First-principles data

formula & symmetry & functional & enthalpy of formation [eV/atom] \\
\hline
cubic TiPtNiAl & F-43m, #216 & PET-OMat-S (machine-learned potential) & -0.80 \\